Computed values

compound & case & method & remark & result \\
\hline
a C dangling bond (backed by three C, a C on a Si site of the top layer) near the interface of SiO2 on the polar faces of 4H-SiC (model 4) & 0.9 Å into the 4H-SiC from interface 1, the Si face, (0001), of 4H-SiC against SiO2, total charge +1, reaction: C-H → bare C + H in a nearby bond & HSE & one path at one site in one model; the bonds that change differ from those named; more than one step, with one saddle converged; this method missed its lab check & reverse barrier 0.17 eV \\
otherwise H-passivated Si(110) surface & reaction GeH3C4H9(g) → GeH2C4H9* + H* (dissociative adsorption) at two bonded surface atoms (bare Si and bare Si), 1.25 nm² cell & HSE06-D3(BJ)//r²SCAN+rVV10 & r2SCAN+rVV10 missed its lab check on barriers; other bonds change too; the product isn't quite the equation's & reverse barrier 1.11 eV \\
regular Hf-O bond near the a-HfO$_2$/a-InGa$_3$Zn$_2$O$_8$ interface & 3.0 Å into the amorphous HfO2 from interface 1, total charge 0, reaction: Hf-O + H2O → Hf-OH + H-O & HISS & one path at one site in one model; a route with other bond changes is lower; an end point may not be fully relaxed; may include a change elsewhere in the stack; the products have a lower arrangement; not checked against measurements & reverse barrier 0.70 eV \\
Si DB backed by three C atoms near the 4H-SiC(0001)/Al$_2$O$_3$ interface & 0.9 Å into the 4H-SiC from interface 1, the Si face, (0001), of 4H-SiC against Al2O3, total charge +1, reaction: among the atoms of Si-H + H in a bond of the channel, a step that breaks C-H, Si-H and Al-O and forms O-H & HSE & one path at one site in one model; a more direct path may be much lower; an end point may not be fully relaxed; more than one step, with one saddle converged; the path dips below its end; not checked against measurements & reverse barrier 1.70 eV \\
GaAs(110), with one OH on each top Ga and one H on each top As & etch step *Ga + *AsH2 + HF(g) → *Ga-F + AsH3(g) (HF turning AsH2 into AsH3; once the site has reacted with 1 HF), 1.35 nm² cell & RPBE//r²SCAN+rVV10 & not checked against measurements; a higher saddle may lie on the way; a lower path may exist; a surface atom is also pulled from its site; the saddle covers only a later part of the step; the saddle covers only part of the step; the surface is metastable, as it has a lower form & reverse barrier (from the adsorbed products) 0.25 eV \\
SiO$_2$(101) surface (α-cristobalite) bearing 4.9 OH/nm² as single silanols & reaction O-Mo(NMe2)3* + H2O → O-Mo(NMe2)2(OH)* + HNMe2 (co-reactant's ligand exchange; following O-H* + Mo(NMe2)4 → O-Mo(NMe2)3* + HNMe2; the grafted Mo is bonded to one O of the surface), 1.63 nm² cell & HSE06-D3(BJ)//r²SCAN+rVV10 & r2SCAN+rVV10 missed its lab check on barriers; a lower path may exist; a structure isn't fully relaxed & reverse barrier (from the adsorbed products) 0.39 eV; overall barrier (largest rise from any state to a later one, desorption included) 0.86 eV \\
N dangling bond bonded to two Si, close to the interface of Si$_3$N$_4$ on (001) Si & 1.6 Å into the amorphous Si3N4 from interface 1, total charge +1, reaction: N-H + H in a bond of the channel → bare N + H2 & HISS & one path at one site in one model; the atom ends bonded to another, not bare; not checked against measurements & reverse barrier 1.36 eV; reaction energy (final less initial state) 1.40 eV \\
(2×1) Si$_{0.5}$Ge$_{0.5}$(100) with one hydrogen atom chemisorbed on each atom of the surface dimers & etch step (*Si)Si(OH)3 + H2O(g) + H2O(g) → *SiH + H2O(g) + Si(OH)4(g) (H2O breaking the last Si-Si back bond, with a second H2O as the proton's relay; once the site has reacted with 2 H2O), at the Si that starts bonded to O at 1.63, O at 1.64, O at 1.65 and Si at 2.36 Å, whose 2.36 Å bond breaks, 1.22 nm² cell & HSE06-D3(BJ)//r²SCAN+rVV10 & r2SCAN+rVV10 missed its lab check on barriers; may include the relief of strain in an etched pit; one random arrangement of the alloy & reverse barrier (from the adsorbed products) 1.82 eV \\
N dangling bond bonded to two Si, close to the interface of Si$_2$N$_2$O on (001) Si & 4.6 Å into the amorphous Si2N2O from interface 1, total charge 0, reaction: N• + H2 → N-H + H & r²SCAN+rVV10 & one path at one site in one model; not checked against measurements & reverse barrier 0.44 eV \\
Ge dangling bond backed by two Si and one Ge near the interface of SiO$_2$ on relaxed Si$_{0.75}$Ge$_{0.25}$(001) & 1.4 Å into the Si0.75Ge0.25 from interface 1, total charge 0, reaction: Ge• + H2 → Ge-H + H & LC-ωPBE & one path at one site in one model; the released atom ends up bonded, not free; an end point may not be fully relaxed; the same calculation in HSE06 missed its lab check & reverse barrier 0.89 eV \\
an O vacancy near the interface of HfO2/SiO2 on Si(001) & 0.7 Å into the amorphous SiO2 from interface 1, the upper (001) face of Si against SiO2, total charge 0, reaction: Si-Si + HF → Si-F + H-Si & r²SCAN+rVV10 & one path at one site in one model; an end point may not be fully relaxed; not checked against measurements & reverse barrier 2.77 eV \\
dangling bond on an N atom bonded to two Si and one Al, near Si$_3$N$_4$/polar-Al$_{0.25}$Ga$_{0.75}$N interfaces & 1.2 Å into the amorphous Si3N4 from interface 1, the metal face, (0001), of Al0.25Ga0.75N against Si3N4, total charge 0, reaction: N-H + H′2 → N-H′ + HH′ & r²SCAN+rVV10 & one path at one site in one model; an end point may not be fully relaxed; more than one step, with one saddle converged; the path dips below its end; not checked against measurements & reverse barrier 1.21 eV \\
ordinary near-interface As–As bond in Al$_2$O$_3$/In$_{0.5}$Ga$_{0.5}$As(001) (As-terminated substrate) & 1.2 Å into the In0.5Ga0.5As from interface 2, the lower As-terminated (001) face of In0.5Ga0.5As against Al2O3, total charge 0, reaction: As-As + H2O → As-OH + H-As & r²SCAN+rVV10 & one path at one site in one model; an end point may not be fully relaxed; a doubtful saddle; no saddle lies above both ends; more than one step, with one saddle converged; not checked against measurements & reverse barrier 0.00 eV \\
H-covered GaN(0001), with one In atom in the nearest like top site that isn't bonded to the site & reaction H* + H* → H2(g) (recombinative desorption) at two neighbouring top atoms (Ga-H and Ga-H), H on three top atoms in four, 1.05 nm² cell & HSE06-D3(BJ)//r²SCAN+rVV10 & r2SCAN+rVV10 missed its lab check on barriers; a state may be no true minimum & reverse barrier (from the adsorbed products) 0.33 eV \\
hydroxylated tetragonal SrTiO3(001), SrO-ended, with 3.3 OH that bridge two Sr and 3.3 lattice OH per nm² & etch step *Sr + *OH + HF(g) + NH3(g) → *Sr-F + H2O(g) + NH3(g) (HF turning OH into H2O, with NH3 as the proton's relay, with its F going to Sr), 1.21 nm² cell & HSE06-D3(BJ)//r²SCAN+rVV10 & not checked against measurements; a barrierless path may exist; a higher saddle may lie on the way; the saddle covers only a later part of the step; the saddle covers only part of the step; the saddle may be that of another motion; the surface is metastable, as it has a lower form & reverse barrier (from the adsorbed products) 0.43 eV \\
regular Ga-O bond near the a-Al$_2$O$_3$/a-In$_3$GaZn$_2$O$_8$ interface & 0.4 Å into the amorphous Al2O3 from interface 1, total charge 0, reaction: Ga-O + NH3 → Ga-NH2 + H-O & RPBE & one path at one site in one model; a doubtful saddle; no saddle lies above both ends; the products have a lower arrangement; not checked against measurements & reverse barrier 0.00 eV \\
oxygen vacancy near the a-SiO$_2$/a-InGaZnO$_4$ interface (model 2) & 1.8 Å into the amorphous SiO2 from interface 1, total charge 0, reaction: Si-Si + HF → Si-F + H-Si & r²SCAN & one path at one site in one model; may include a change elsewhere in the stack; not checked against measurements & reverse barrier 3.84 eV \\
pristine amorphous HfO$_2$ surface & etch step *HfF3 + HF(g) → *HfF3-F + H (on 1 O) (HF splitting its H-F bond; once the site has reacted with 3 HF), 1.19 nm² cell & rev-vdW-DF2//r²SCAN+rVV10 & not checked against measurements; a higher saddle may lie on the way; a lower path may exist; one patch of a glass that a learned potential made; other bonds change too; the product isn't quite the equation's & reverse barrier 0.63 eV \\
regular In-O bond near the a-Al$_2$O$_3$/a-InGaZnO$_4$ interface & 2.0 Å into the amorphous InGaZnO4 from interface 1, total charge 0, reaction: In-O + NH3 → In-NH2 + H-O & r²SCAN & one path at one site in one model; the bonds that change differ from those named; an end point may not be fully relaxed; more than one step, with one saddle converged; the path dips below its end; not checked against measurements & reverse barrier 0.64 eV \\
otherwise Cl-covered Ge(001)-2×1 & reaction Si3H8(g) → Si2H5* + SiH3* (dissociative adsorption) at the two atoms of one dimer (bare Ge and bare Ge), 2.56 nm² cell & HSE06-D3(BJ)//r²SCAN+rVV10 with a ωB97M-V cluster correction & r2SCAN+rVV10 missed its lab check on barriers; one fragment hasn't reached its own site; other bonds change too & reverse barrier 0.19 eV \\
AlN(0001), with three F for every four top Al atoms & etch step *AlF2 + HF(g) → *AlF2-F + H (on 1 N) (HF splitting its H-F bond), 1.00 nm² cell & HSE06-D3(BJ)//r²SCAN+rVV10 & not checked against measurements; other bonds change too; the polar slab has an unscreened field; the product isn't quite the equation's & reverse barrier 0.84 eV \\
hydroxylated (111) surface of bixbyite-type In$_2$O$_3$, bearing 3.4 bridging OH groups per square nanometre & reaction O-H* + HfCl4 → O-HfCl3* + HCl (first ligand exchange), 1.78 nm² cell & r²SCAN+rVV10 & this method missed its lab check on barriers; other bonds change too; the saddle may be that of another motion & reverse barrier (from the adsorbed products) 0.07 eV; overall barrier (largest rise from any state to a later one, desorption included) 1.73 eV \\
N dangling bond with three Ga back bonds close to the interface of SiO$_2$ on (1$\bar{1}$00) GaN & 0.8 Å into the GaN from interface 1, total charge 0, reaction: N• + H2 → N-H + H & r²SCAN & one path at one site in one model; the products have a lower arrangement; not checked against measurements & reverse barrier 0.45 eV; reaction energy (final less initial state) -0.38 eV \\
otherwise H-covered 4H-SiC(000-1) with bilayer steps & reaction Br* + H* → HBr(g) (recombinative desorption) at an atom of a step's edge and the lower terrace's nearest (Si-Br and C-H), 2.62 nm² cell & RPBE//r²SCAN+rVV10 & r2SCAN+rVV10 missed its lab check on barriers; a spin crossing wasn't calculated; other bonds change too & reverse barrier (from the adsorbed products) 0.21 eV; overall barrier (largest rise from any state to a later one, desorption included) 3.84 eV \\
bare monoclinic WO3(001) & reaction SiMe3(NMe2) → SiMe3* + NMe2* (dissociative adsorption), 1.08 nm² cell & r²SCAN+rVV10 & this method missed its lab check on barriers; a structure isn't fully relaxed; the path was followed in a higher electronic state & reverse barrier 1.61 eV \\
missing O atom near the interface of amorphous Al$_2$O$_3$ with amorphous InGa$_3$Zn$_2$O$_8$ & 1.3 Å into the amorphous Al2O3 from interface 2, total charge +2, reaction: H in the O vacancy + H on a nearby anion → the vacancy + H2 & HSE & one path at one site in one model; not checked against measurements & reverse barrier 0.43 eV \\
Ru(0001) with a terrace O density of 1.0 per nm² & etch step *RuO3 + *O → RuO4(g) (the Ru is an adatom, and takes O from the terrace), 1.01 nm² cell & r²SCAN+rVV10 & not checked against measurements; a higher saddle may lie on the way; a structure isn't fully relaxed; the saddle may be that of another motion & reverse barrier (from an intermediate) 0.18 eV \\
an O vacancy near the interface of amorphous Al2O3 on bixbyite In2O3(001) & 4.7 Å into the bixbyite In2O3 from interface 1, total charge +2, reaction: H in the O vacancy + H on a nearby anion → the vacancy + H2 & r²SCAN & one path at one site in one model; the H2 is bound to the site; the end is hardly a minimum; not checked against measurements & reverse barrier 0.02 eV; reaction energy (final less initial state) 0.83 eV \\
β-Si$_3$N$_4$(0001) with surface densities of 6.0 NH$_2$/nm² and 6.0 NH/nm² & etch step (*N)2(*NH)SiF + CH2F2(g) → (*N)2SiF2 + *NH(CH2F) (CH2F2 breaking the Si-N back bond (to *NH)), 1.50 nm² cell & rev-vdW-DF2//r²SCAN+rVV10 & r2SCAN+rVV10 missed its lab check on barriers; other bonds change too & reverse barrier 1.79 eV \\
an N dangling bond (backed by two Si) near the interface of Si4O5N2 on Si(001) & 3.7 Å into the amorphous Si4O5N2 from interface 2, total charge 0, reaction: N• + H2 → N-H + H & r²SCAN+rVV10 & one path at one site in one model; not checked against measurements & reverse barrier 0.67 eV \\
regular O site near the interface between amorphous In$_3$GaZn$_2$O$_8$ and amorphous HfO$_2$ on top of it & 1.6 Å into the amorphous In3GaZn2O8 from interface 2, total charge +1, reaction: O-H → H on another O, sought towards the channel's middle & HSE & one path at one site in one model; a doubtful saddle; no saddle lies above both ends; the products have a lower arrangement; not checked against measurements & reverse barrier 0.00 eV \\
amorphous InGaZnO$_4$ (6.9 OH/nm²) & etch step *Ga + *OH + HF(g) + NH3(g) → *Ga-F + H2O(g) + NH3(g) (HF turning OH into H2O, with NH3 as the proton's relay, with its F going to Ga), 1.16 nm² cell & ωB97M-V//r²SCAN+rVV10 & not checked against measurements; a higher saddle may lie on the way; one patch of a glass that a learned potential made; the product is barely a minimum; the saddle covers only a later part of the step; the saddle covers only part of the step; the surface is metastable, as it has a lower form & reverse barrier (from the adsorbed products) 0.05 eV \\